Simulation summary

When an In atom (bonded to 6 O at 2.12 to 2.30 Å) in amorphous oxide with a metal composition of In:Ga:Zn = 2:1:1 (no defects, quench #8) is calculated with r2SCAN with semicore states (remark: such values missed their lab check, which had only other elements; a learned potential made the glass), the C_Q(¹¹⁵In) is -119 MHz.